With rVV10, we obtain for ZrTaSeTe3 [#156] (remark: without LO-TO splitting) a highest zone-center phonon frequency of 238 cm⁻¹.